Computed values

As measured, Al on SiO2 (amorphous) has a Schottky barrier for electrons of 3.1 eV (film, approximate value). With r²SCAN+rVV10 with HSE06 band edges, we obtain for Fm-3m Al(111) on P3221 SiO2(01-11) (remark: this method failed a lab check: a barrier's change between two metals on one substrate) an n-SBH of 3.83 eV and a p-SBH of 4.03 eV.